DFT results

According to DFT (PBE), palladium selenite (P2₁/m, No. 11) has a formation energy of -0.62 eV per atom.

According to r2SCAN meta-GGA, lithium oxide (Pnma, No. 62) has a formation energy of -1.89 eV per atom. In the lab, Li2O (cubic, Fm-3m) shows a formation enthalpy of -597.9 kJ/mol (298.15 K).

According to r²SCAN+U, Sr₃Ti₂Tc₂O₁₁ (Cmm2, No. 35) has a formation energy of -2.88 eV per atom.

At the r2SCAN meta-GGA level, PdPtSi (I-4m2) shows a formation energy of -0.72 eV per atom.

At the DFT (PBE) level, Rb₂Sn₂O₃ (R-3m, No. 166) shows a formation energy of -1.41 eV per atom.

According to r2SCAN meta-GGA, Sc2OsRh (Fm-3m) has a formation energy of -0.74 eV per atom.

At the r²SCAN+U level, Sr₂Mn₃O₈ (C2/m, No. 12) shows a formation energy of -2.38 eV per atom.

According to r²SCAN+U, BiNiReO6 (P312) has a formation energy of -1.56 eV per atom.

At the r²SCAN+rVV10 level, Cu2SnS3 (C2) shows a formation energy of -0.41 eV per atom. In experiments on Cu2SnS3 (phase not stated), the formation enthalpy is -263.79 kJ/mol (298 K, from measured reaction enthalpy plus reference data).

At the r²SCAN+rVV10 level, LaFeBr (P-3m1) shows a formation energy of -0.89 eV per atom.

At the r2SCAN meta-GGA level, AcRhTe (F-43m, No. 216) shows a formation energy of -1.13 eV per atom.

At the r²SCAN+rVV10 level, Ag₅I₄Br (Immm, No. 71) shows a formation energy of -0.29 eV per atom.

According to r2SCAN meta-GGA, Hg₅Ga₂Ge₂Se₁₁ (P1, No. 1) has a formation energy of -0.35 eV per atom.

According to r²SCAN+rVV10, K₂AuBi (Cmcm, No. 63) has a formation energy of -0.49 eV per atom.

At the r2SCAN meta-GGA level, Nb₃Mo₃Ir₂ (R32, No. 155) shows a formation energy of -0.31 eV per atom.

According to r2SCAN meta-GGA, MnInAs (P4/nmm, No. 129) has a formation energy of -0.21 eV per atom.